DFT results

Within HSE06 ΔSCF on r2SCAN+rVV10 geometries, an F atom (in C4F5; bonded to C, and to Si of the surface) of reacted octafluorocyclobutane (split into C4F5 (on N and Si) and 3 × F (on Si)) on bare β-Si3N4 (0001) surface (coverage 0.67 per nm²) (remark: not checked against measurements; the surface is metastable, as it has a lower form; other products may be lower) is found to have a core-level F 1s binding-energy shift (relative to F bonded to C in gaseous C4F8) of -1.25 eV. Within r2SCAN ΔSCF on r2SCAN+rVV10 geometries, an F atom (in F6W; bonded to W; one of 4 alike) of reacted WF6 (turned into F6OW (with O from the slab, on Al)) on (OH + H)/AlN(10-10) (one Al-OH bond per top Al, one N-H bond per top N) (coverage 1.08 per nm²) (remark: not checked against measurements; the surface is metastable, as it has a lower form; other products may be lower) is found to have a core-level F 1s binding-energy shift (relative to F bonded to W in gaseous WF6) of -2.97 eV, an initial-state part of the F 1s shift (relative to F bonded to W in gaseous WF6) of -1.92 eV and a final-state (screening) part of the F 1s shift (relative to F bonded to W in gaseous WF6) of -1.05 eV. Within PBEsol ΔSCF on r2SCAN+rVV10 geometries, an F atom (bonded to Ti of the surface; accepting an H bond from N; one of 2 alike) of reacted SF6 (split into F4S (with no bond to the surface) and 2 × F (on Ti)) on (111)-oriented TiN with one NH on every N site of the next growth layer (coverage 1.08 per nm²) (remark: not checked against measurements; an idealized termination; other products may be lower) is found to have a core-level F 1s binding-energy shift (relative to F bonded to S in gaseous SF6, after adding the adsorbate-free surface's work function) of -8.24 eV. An F atom (in C5HF6O2; bonded to C; one of 6 alike) of reacted hexafluoroacetylacetone (enol) (split into C5HF6O2 (on Hf) and H (on O)) on hydroxylated monoclinic HfO2(001) surface (7.6 bridging OH/nm²) (coverage 0.95 per nm²) was studied in PBEsol ΔSCF on r2SCAN+rVV10 geometries (remark: not checked against measurements; other products may be lower), where its core-level F 1s binding-energy shift (relative to F bonded to C in gaseous Hhfac, a mean over 6 such atoms) equals -1.29 eV. An F atom (in F5W; bonded to W; F-W 1.83 Å; one of 2 alike) of the adsorbed product of the step WF6 → WF5* + F* on (2×2)-O_hcp/Ru(0001) at θ_O = 0.25 (coverage 0.99 per nm²) was studied in PBEsol ΔSCF on r2SCAN+rVV10 geometries (remark: not checked against measurements; the product may have lower forms), where its core-level F 1s binding-energy shift (relative to F bonded to W in gaseous WF6, after adding the adsorbate-free surface's work function) equals -3.14 eV. Within PBEsol ΔSCF on r2SCAN+rVV10 geometries, an F atom (in F3S, which has no bond to the surface; bonded to S; one of 3 alike) of reacted SF6 (split into F3S (with no bond to the surface) and 3 × F (on Cu)) on bare Cu(100) surface (coverage 0.99 per nm²) (remark: not checked against measurements; other products may be lower; a charge-transfer final state, so the main line may lie higher) is found to have a core-level F 1s binding-energy shift (relative to F bonded to S in gaseous SF6, after adding the adsorbate-free surface's work function) of -2.84 eV. Within PBEsol ΔSCF on r2SCAN+rVV10 geometries, an F atom (bonded to C; F-C 1.37 Å; one of 4 alike) of intact adsorbed hexafluorobutadiene on adsorbate-free CoSi2(111) cut to expose an intact Si-Co-Si sandwich layer (coverage 0.91 per nm²) (remark: not checked against measurements; at best metastable, as a reacted form is lower) is found to have a core-level F 1s binding-energy shift (relative to F bonded to C in gaseous C4F6, F-C 1.31 Å, after adding the adsorbate-free surface's work function) of -3.62 eV. Within all-electron r2SCAN ΔSCF on r2SCAN+rVV10 geometries, an F atom (bonded to C; one of 3 alike) of gaseous trifluoroiodomethane (CF3I) (isolated molecule) is found to have a core-level F 1s binding-energy shift (relative to F bonded to H in gaseous HF) of 0.29 eV. An F atom (bonded to Al of the surface; one of 2 alike) of reacted hexafluorobutadiene (split into 2 × F (on Al) and C4F4 (on Al)) on bare Al(111) surface (coverage 0.91 per nm²) was studied in RPBE ΔSCF on r2SCAN+rVV10 geometries (remark: not checked against measurements; other products may be lower), where its core-level F 1s binding-energy shift (relative to F bonded to C in gaseous C4F6, F-C 1.31 Å, after adding the adsorbate-free surface's work function) equals -6.98 eV. Within HSE06 ΔSCF on r2SCAN+rVV10 geometries, an F atom (bonded to P of the surface) of reacted SF6 (split into F3S (with no bond to the surface), 2 × F (on In) and F (on P)) on bare InP(110) (coverage 0.68 per nm²) (remark: not checked against measurements; other products may be lower) is found to have a core-level F 1s binding-energy shift (relative to F bonded to S in gaseous SF6) of -4.17 eV. An F atom (bonded to Si, and to Al of the surface) of intact adsorbed SiF2 on bare (0001) surface of α-Al2O3 (coverage 0.73 per nm²) was studied in r2SCAN ΔSCF on r2SCAN+rVV10 geometries (remark: not checked against measurements; partly dissociated, with a bond stretched by over 18%; at best metastable, as a reacted form is lower), where its core-level F 1s binding-energy shift (relative to F bonded to Si in gaseous SiF2) equals -1.44 eV, its initial-state part of the F 1s shift (relative to F bonded to Si in gaseous SiF2) equals 0.06 eV and its final-state (screening) part of the F 1s shift (relative to F bonded to Si in gaseous SiF2) equals -1.50 eV. F on O's site next to La on Hf's site in HfZrO4 (Pc) (polar orthorhombic phase, Hf and Zr in alternate (001) planes, charge 0, on the O site with 2 Hf at 2.04 to 2.13 Å and 1 Zr at 2.17 Å, atom: F with 1 Hf at 2.10 Å, 1 Zr at 2.26 Å, 1 La at 2.44 Å and 3 O at 2.57 to 2.71 Å, part of the defect) was studied in HSE06 ΔSCF on r2SCAN geometries (remark: such values missed their lab check, which had only other elements), where its core-level F 1s binding-energy shift (relative to F on O's site at charge +1) equals -0.17 eV. Within PBEsol ΔSCF on r2SCAN+rVV10 geometries, an F atom (bonded to C; one of 2 alike) of intact adsorbed CHF3 on clean (-111) face of ZrO2 in the monoclinic phase (coverage 0.75 per nm²) (remark: not checked against measurements) is found to have a core-level F 1s binding-energy shift (relative to F bonded to C in gaseous CHF3) of -0.53 eV. Within PBEsol ΔSCF on r2SCAN+rVV10 geometries, an F atom (bonded to Si of the surface; one of 2 alike) of reacted SF6 (split into F3S (on Ge), F (on Ge) and 2 × F (on Si)) on bare Si0.5Ge0.5(100), with buckled dimers (p(2×2)) (coverage 0.82 per nm²) (remark: not checked against measurements; one random arrangement of the alloy; other products may be lower) is found to have a core-level F 1s binding-energy shift (relative to F bonded to S in gaseous SF6) of -4.57 eV. An F atom (bonded to C; F-C 1.32 Å; one of 3 alike) of intact adsorbed hexafluoroacetylacetone (enol) on bare β-Ga2O3(010) (coverage 0.73 per nm²) was studied in HSE06 ΔSCF on r2SCAN+rVV10 geometries (remark: not checked against measurements; the surface is metastable, as it has a lower form; at best metastable, as a reacted form is lower; a bond of the surface opens), where its core-level F 1s binding-energy shift (relative to F bonded to C in gaseous Hhfac, a mean over 3 such atoms) equals -0.05 eV. Within PBEsol ΔSCF on r2SCAN+rVV10 geometries, an F atom (bonded to Xe, and to Ti of the surface) of intact adsorbed XeF2 on TiO2(001) (anatase, hydroxylated, terminal OH at 4.7 nm⁻²) (coverage 0.78 per nm²) (remark: not checked against measurements; the real surface's full reconstruction is left out; at best metastable, as a reacted form is lower; less sure, as electrons probably drifted into a level that the hole pulls down) is found to have a core-level F 1s binding-energy shift (relative to F bonded to Xe in gaseous XeF2) of -0.82 eV. A F–F defect pair (F_O–F_O) in bixbyite Sc2O3 (charge -2, atom: F with 3 Sc at 2.13 to 2.19 Å, 1 F at 2.38 Å and 3 O at 2.40 to 2.74 Å, part of the defect) was studied in r2SCAN ΔSCF (remark: such values missed their lab check, which had only other elements), where its core-level F 1s binding-energy shift (relative to F on O's site at charge +1) equals -2.42 eV, its initial-state part of the F 1s shift (relative to F on O's site at charge +1) equals -2.18 eV and its final-state (screening) part of the F 1s shift (relative to F on O's site at charge +1) equals -0.24 eV. Within r2SCAN ΔSCF on r2SCAN+rVV10 geometries, an F atom (bonded to C of the surface) of reacted ClF3 (split into CH3Cl (with CH3 from the slab, with no bond to the surface), CH3F (with CH3 from the slab, with no bond to the surface) and 2 × F (on Si)) on (101)-oriented α-cristobalite SiO2 with surface concentrations of 2.4 × 10¹⁴ OSi(CH3)3/cm² and 2.4 × 10¹⁴ OH/cm² (coverage 0.61 per nm²) (remark: not checked against measurements; one of several forms of this termination; other products may be lower) is found to have a core-level F 1s binding-energy shift (relative to F bonded to Cl in gaseous ClF3, a mean over 3 such atoms) of -1.58 eV, an initial-state part of the F 1s shift (relative to F bonded to Cl in gaseous ClF3, a mean over 3 such atoms) of -2.03 eV and a final-state (screening) part of the F 1s shift (relative to F bonded to Cl in gaseous ClF3, a mean over 3 such atoms) of 0.45 eV. An F atom (bonded to Ga of the surface) of reacted SF6 (split into F3S (with no bond to the surface), F (on In), F (on As) and F (on Ga)) on pristine In0.5Ga0.5As (110) facet (coverage 0.69 per nm²) was studied in PBEsol ΔSCF on r2SCAN+rVV10 geometries (remark: not checked against measurements; the alloy is an ordered stand-in; other products may be lower), where its core-level F 1s binding-energy shift (relative to F bonded to S in gaseous SF6) equals -5.80 eV. An F atom (bonded to Mo; accepting an H bond from O; one of 5 alike) of intact adsorbed MoF6 on hydroxyl-covered wurtzite-type ZnO(0001) bearing 5.6 bridge-bonded OH groups per square nanometer (coverage 0.92 per nm²) was studied in PBEsol ΔSCF on r2SCAN+rVV10 geometries (remark: not checked against measurements; the slab has an unscreened polarization field; partly dissociated, with a bond stretched by over 18%; a bond of the surface opens), where its core-level F 1s binding-energy shift (relative to F bonded to Mo in gaseous MoF6) equals -5.39 eV. Within r2SCAN ΔSCF on r2SCAN+rVV10 geometries, an F atom (bonded to Si; one of 2 alike) of intact adsorbed SiF4 on bare GaN(10-10) (coverage 1.01 per nm²) (remark: not checked against measurements; partly dissociated, with a bond stretched by over 18%) is found to have a core-level F 1s binding-energy shift (relative to F bonded to Si in gaseous SiF4) of -3.08 eV, an initial-state part of the F 1s shift (relative to F bonded to Si in gaseous SiF4) of -1.31 eV and a final-state (screening) part of the F 1s shift (relative to F bonded to Si in gaseous SiF4) of -1.77 eV. Within PBEsol ΔSCF on r2SCAN+rVV10 geometries, an F atom (in F5Mo; bonded to Mo, and to In of the surface; F-Mo 2.07 Å, F-surface In 2.17 Å) of reacted MoF6 (split into F5MoO (with O from the slab, on In) and F (on In)) on uncovered (111) face of In2O3 in its bixbyite form (coverage 0.56 per nm²) (remark: not checked against measurements; other products may be lower) is found to have a core-level F 1s binding-energy shift (relative to F bonded to Mo in gaseous MoF6) of -3.03 eV. An F atom (bonded to I; F-I 1.83 Å) of gaseous iodine pentafluoride (IF5) (isolated molecule) was studied in all-electron r2SCAN ΔSCF on r2SCAN+rVV10 geometries, where its core-level F 1s binding-energy shift (relative to F bonded to H in gaseous HF) equals -0.43 eV. Within r2SCAN ΔSCF on r2SCAN+rVV10 geometries, an F atom (bonded to Si of the surface; F-surface Si 1.60 Å) of reacted F2 (split into 2 × F (on Si)) on Si(111), with one Cl on each top Si atom (coverage 0.87 per nm²) (remark: not checked against measurements; other products may be lower) is found to have a core-level F 1s binding-energy shift (relative to F bonded to F in gaseous F2) of -6.30 eV, an initial-state part of the F 1s shift (relative to F bonded to F in gaseous F2) of -3.09 eV and a final-state (screening) part of the F 1s shift (relative to F bonded to F in gaseous F2) of -3.21 eV. Within HSE06 ΔSCF on r2SCAN+rVV10 geometries, an F atom (in C2HF3O2; bonded to C; one of 3 alike) of reacted CF3COOH (inserted into a surface Si-N bond) on amorphous Si2N2O terminated with 1.7 NH2, 3.4 OH and 3.4 NH per nm² (coverage 0.85 per nm²) (remark: not checked against measurements; one small patch, and a learned potential made the glass; the surface is metastable, as it has a lower form; other products may be lower) is found to have a core-level F 1s binding-energy shift (relative to F bonded to C in gaseous CF3COOH) of -1.46 eV. Within RPBE ΔSCF on r2SCAN+rVV10 geometries, an F atom (bonded to Si, and to Mo of the surface) of intact adsorbed SiF2 on bare Mo(110) surface (coverage 0.89 per nm²) (remark: not checked against measurements) is found to have a core-level F 1s binding-energy shift (relative to F bonded to Si in gaseous SiF2, after adding the adsorbate-free surface's work function) of -3.40 eV. Within PBEsol ΔSCF on r2SCAN+rVV10 geometries, an F atom (bonded to Pt of the surface; one of 2 alike) of reacted XeF2 (split into Xe (on Pt) and 2 × F (on Pt)) on bare Pt(111) (coverage 0.94 per nm²) (remark: not checked against measurements; other products may be lower) is found to have a core-level F 1s binding-energy shift (relative to F bonded to Xe in gaseous XeF2, after adding the adsorbate-free surface's work function) of -4.06 eV. A F–F defect pair (F_O–F_O) in alpha-quartz GeO2 (P3121) (charge 0, atom: F with 1 Ge at 1.77 Å, part of the defect) was studied in PBEsol ΔSCF on r2SCAN geometries (remark: such values missed their lab check, which had only other elements), where its core-level F 1s binding-energy shift (relative to F on O's site at charge +1) equals -2.04 eV. An F atom (bonded to C; F-C 1.35 Å; one of 2 alike) of intact adsorbed hexafluorobutadiene on clean, distorted cubic TaN(100) surface (coverage 0.65 per nm²) was studied in PBEsol ΔSCF on r2SCAN+rVV10 geometries (remark: not checked against measurements; the thin slab distorts; the surface is metastable, as it has a lower form; the slab is probably too thin, so it may be 0.4 eV off; at best metastable, as a reacted form is lower), where its core-level F 1s binding-energy shift (relative to F bonded to C in gaseous C4F6, F-C 1.35 Å, after adding the adsorbate-free surface's work function) equals -3.04 eV.